Crystal  Symmetry  System  Functional  Remark  Result  lab value
non-crystalline In–Ga–Zn oxide with [In]:[Ga]:[Zn] = 2:2:1  -  O atom (bonded to 1 In, 1 Ga and 2 Zn; 3.69 Å from the defect) at interstitial H (charge -1; as a hydroxyl; nearest metals Zn at 2.5 Å, In at 2.7 Å, Zn at 2.7 Å, In at 3.0 Å and Ga at 3.1 Å)  HSE06 on r2SCAN geometries  such values missed their lab check; a learned potential made the glass; metals trap two of the electrons, and in HSE06 such forms are almost never as stable as charge +1  NQCC C_Q for ¹⁷O 2.11 MHz  -
O at the Σ7 [-111] symmetric tilt boundary with a (321) boundary plane in bcc W  -  energetically preferred interstitial position, 0.94 nm² of boundary area per solute atom  r²SCAN  this method missed its lab check  energy change on moving the solute from an interstitial site in bulk W to the segregation site -3.05 eV  -
non-crystalline In–Ga–Zn oxide with [In]:[Ga]:[Zn] = 3:1:2  -  O atom (bonded to 1 In and 2 Ga; 3.28 Å from the defect) at interstitial H (charge +1; as a hydroxyl; nearest metals In at 2.6 Å, In at 2.7 Å, In at 2.7 Å, Zn at 2.9 Å and Ga at 3.0 Å)  r²SCAN  such values missed their lab check; a learned potential made the glass; the structure isn't a minimum in HSE06  NQCC C_Q for ¹⁷O 5.42 MHz; η (EFG) 0.35  -
Cu-doped stepped Mo(321) (one dopant atom on the Mo site 2.3 Å below the surface)  -  -  rev-vdW-DF2  -  height of the copper atom over the uppermost atoms of the pristine surface -2.40 Å; off-site displacement of Cu 0.07 Å; Cu–Mo nearest-neighbour distance 2.70 Å; atoms-in-molecules (AIM) charge of copper -0.27 e; largest atomic displacement in the host lattice 0.16 Å  -
beta-Si3N4  -  (O_N–C_Si) defect complex, charge 0, spin 1/2, on the N site with 3 Si at a mean 1.73 Å, about Cs symmetry, nucleus: Si with 4 N at 1.73 to 1.74 Å, 4.68 Å from the atom with the most spin, mean of 2 alike  DD-PBE0 on HSE06 geometries  -  integrated spin magnetization in the atom's Voronoi volume 0.002 electrons  -
monoclinic HfO2  P21/c, #14  W_Hf defect, net spin moment: 2 μB for charge -2, 1 μB for charge -3, metastable defect configuration for charge -2  HISS  one charge is never the lowest (negative U); the same atoms are lower as another defect; this method missed its lab check  charge-state transition level (-2/-3) referenced to the VBM 6.13 eV; charge-state transition level (-2/-3) under the CBM 0.45 eV  -
hydrogen interstitial defect in a-In-Zn-O, In/Zn = 1/3  -  sample #2, 153 atoms  r²SCAN  a learned potential made the glass; not checked against measurements; the RPA puts such levels lower in energy  thermodynamic transition level (+1/-1) below EC (most favorable site per charge state, only hydride configurations at q = -1) -1.39 eV  -
aqueous oxidation of the Si-Si bond of SiH-Si under the dimer of a nine-atom cage cut from Si(100) and capped with H (a cluster model of silicon) by peracetic acid  -  concerted oxidation with 3 additional explicit waters, etchant concentration 1 mol L⁻¹  ωB97M-V/SMD//B3LYP-D4  this method missed its lab check  Gibbs energy of activation at 25 °C taken as the largest increase from the reactants or any preceding minimum 112.8 kJ/mol; log10 k (Eyring, per bond, k in s⁻¹, 25 °C, 1 M etchant) -7.0; decimal logarithm of the second-order Eyring rate coefficient per bond in dm³ mol⁻¹ s⁻¹ at 25 °C and infinite dilution -7.0  -
amorphous In-Ga-Zn oxide (In:Ga:Zn = 1:3:2)  -  O atom (bonded to 1 In and 2 Ga; 2.87 Å from the defect) at an O vacancy holding two H (charge +2; as one H on metal and a hydroxyl; the missing O was bonded to 2 Ga and 1 Zn; nearest metals Ga at 1.7 Å, Zn at 1.9 Å, Ga at 2.5 Å, Ga at 3.1 Å and In at 3.5 Å)  r²SCAN  not checked against measurements; a learned potential made the glass; without the cell's charged background, about 0.2 eV higher per unit of positive charge; with the core hole its sign may differ  O 1s BE shift (initial state only) vs. mean O BE of the defect-free film 0.50 eV; O 1s binding energy shift in the initial-state approximation, relative to the same atom without the defect 0.35 eV  -
fluorinated α-Al2O3(0001), with 15.3 bridging F per nm²  -  etch step *AlF3 + *O + HF(g) + HF(g) → *AlF3-F + *O-H + HF(g) (HF splitting its H-F bond over AlF3 and O, with a second HF as the proton's relay), lateral cell area of 1.37 nm²  transition-state theory on ωB97M-V//r2SCAN+rVV10  not checked against measurements; a lower path may exist; a surface atom is also pulled from its site  log10 of the unimolecular rate constant in s⁻¹ at 25 °C, adsorbed state to transition state -51.6; log10 of the unimolecular rate constant in s⁻¹ at 250 °C, adsorbed state to transition state -25.1; log10 of the unimolecular rate constant in s⁻¹ at 600 °C, adsorbed state to transition state -11.1  -
bond scission of adsorbed CH2NCH2 that gives CH2NCH* and H* on copper (111)  -  -  harmonic transition-state theory on RPBE//rev-vdW-DF2  -  log10(kf/s⁻¹) at 200 °C 3.3; log10(kf/s⁻¹) at 300 °C 5.1; log10(kf/s⁻¹) at 400 °C 6.4; lg(k_rev/s⁻¹) at 300 °C, site-normalised, unit coverages 8.8  -
ordered In0.75Al0.25As  P-43m, #215  Ta_i defect, ordered alloy  DD-RSH-CAM  a lower state may be missing; spin-orbit coupling matters here, and is left out; less sure for a partly filled d or f shell; a charge may not be stable; an unsure finite-size correction; this method missed its lab check  charge-state transition level (+5/+4) referenced to the VBM 0.05 eV; charge-state transition level (+5/+4) under the CBM 1.11 eV  -
amorphous InGaZnO4 of low density (5.53 g/cm³)  -  O atom (neighbours Ga at 1.82 Å (which has 5 O), Ga at 1.88 Å (5 O), Zn at 1.92 Å (4 O); 3.46 Å from the defect) at interstitial H (charge -1; as H on metal; nearest metals In at 1.9 Å, In at 2.3 Å, Ga at 3.2 Å, In at 3.2 Å and In at 3.3 Å)  LAK ΔSCF on r2SCAN geometries  not checked against measurements; a learned potential made the glass; usually not the lowest form at this charge; without the cell's charged background, about 0.2 eV higher per unit of positive charge  core-electron binding energy shift ΔCEBE of O 1s from the O mean in the defect-free film 0.01 eV  -
NiAl  Pm-3m  free-standing 0.72 nm thick (100) film, 5 atomic layers, both faces Al-terminated, with 6.1 N atoms/nm² adsorbed in an ordered layer on the top face, 300 K, current along [011]  r²SCAN  not checked against measurements; for the clean film: a slightly lower magnetic state may exist  ballistic conductance normalised by that of the bare film for the same transport direction 0.627  -
c-BN  -  O_N defect, spin magnetic moments of 0 and 1 μB in charge states +1 and 0, respectively  r²SCAN  one charge is never the lowest (negative U); this method missed its lab check  charge-state transition level (+1/0) referenced to the VBM 4.77 eV; charge-state transition level (+1/0) under the CBM 0.22 eV  BN (h-BN, P63/mmc): defect level below the conduction band = 0.6 eV (for O, donor, O on N site); BN (hexagonal, P63/mmc): defect level below the conduction band = 0.56 eV (for O, donor, O on N site, temperature-dependent resistivity)
O⁺ fragment ion production via e⁻ + PdOBr → PdBr + O⁺ + 2e⁻ in the gas phase  -  -  ωB97M-V//ωB97X-D3(BJ)  not checked against measurements  thermochemical threshold at 0 K 15.93 eV  -
C_O substitution in the TaN(001)/amorphous SiO2/TaN(001) sandwich containing 4.0 extra O per nm²  -  2.3 Å from the outermost atomic plane of the electrode at interface 1, coordinated by 1 Si and 1 Ta, 8.0×10¹³ cm⁻²  r²SCAN  one site in one model  number of electrons transferred from the defect to the electrode (Bader) -0.22; d(C–Si), shortest bond of the C atom 1.78 Å; Bader charge of the C atom -1.70 e  -
electron-induced heterolytic cleavage AlBrI → AlBr⁺ + I⁻ in the gas phase  -  -  B2GP-PLYP-D3(BJ)//ωB97X-D3(BJ)  not checked against measurements  thermochemical threshold at 0 K 7.68 eV  -
ordered Hf0.5Zr0.5O2  Pc, #7  Mn_Hf defect, spin magnetic moments of 4 and 5 μB in charge states -1 and -2, respectively  DD-r2SCAN  the host also self-traps holes; such values missed their lab check  spectral width of the emission at T = 0 K (h⁺ capture, initial q = -2) 0.55 eV  -
Ce-substituted Pca2₁ ZrO2, 6.25% of cation sites  -  (111) epitaxial film, -1% biaxial strain, alloy modeled by one Zr30Ce2O64 SQS  HSE06 on r2SCAN+rVV10 geometries  not checked against measurements  calculated band gap Eg (counting any defect levels) 4.02 eV  -
organosilicate glass (SiCOH) with CH2 as a quarter of its bridges (modelled as Si32C16O48H32)  -  reaction Si-C + HCl → Si-Cl + H-C of one molecule with one Si-C bond, at one 1.84 Å bond picked as typical, with the attacked Si bonded to 3 O and 1 C, and the leaving C to 2 H and 2 Si at angles of 105°, 106° and 132° to the bond  rev-vdW-DF2 on r2SCAN+rVV10 geometries  barely checked against measurements; the glass is a bond-switching model; probably about 0.2 eV too low, to judge by coupled cluster on molecules  transition state energy ETS (referenced to the free gas and pristine glass) 1.74 eV; ΔE‡ relative to the molecule's lowest minimum beside the bond 2.10 eV  -
interstitial Li at the 180° domain wall on (010) in polar orthorhombic (Pca21) Hf0.5Zr0.5O2  -  wall propagation by O passage through the cation plane, tetragonal mode flipped with zero polar-layer shift (local Pbca stacking), (001)-layered cations, defect charge +1, located at (0, 0, 0.5) of the nonpolar prototype cell, areal defect density 1/(53 Å²)  r2SCAN on r2SCAN+rVV10 geometries  not checked against measurements  barrier to domain-wall motion in the defect-free reference, same wall area 0.774 eV  -
Si(111), with one H on each top Si atom  -  band of the bend of SiH bonded to three Si (10 modes per cell) at the reacting site before the step Si-H* + SiMe3(NMe2) → Si-SiMe3* + HNMe2, 1.2 nm² cell  GGA-PBEsol  not checked against measurements; rough, from few k-points  IR intensity per cell summed over both in-plane directions 3100 km/mol  -
dissociation of adsorbed CH3OH into adsorbed CH3O and H on Ru(0001) at an EtCp precoverage of 1.9 nm⁻²  -  simulation cell of 1.59 nm² in the surface plane  harmonic transition-state theory on optB88-vdW//rev-vdW-DF2  the same calculation in rev-vdW-DF2 missed its lab check on clean surfaces' barriers  log10(kf/s⁻¹) at 200 °C 6.9; log10(kf/s⁻¹) at 300 °C 7.8; log10(kf/s⁻¹) at 400 °C 8.4; lg(k_rev/s⁻¹) at 300 °C, site-normalised, unit coverages 2.7  -